Simulation summary

We ran r2SCAN with semicore states on an O atom (bonded to 1 In, 1 Ga and 2 Zn at 1.87 to 2.26 Å) in amorphous InGaZnO4 (cooled at 270 K/ps) (defect-free, quenched sample 2) (remark: such values missed their lab check; a learned potential made the glass; the sign means little, as η is near 1) and found that its NQCC C_Q for ¹⁷O is -1.29 MHz.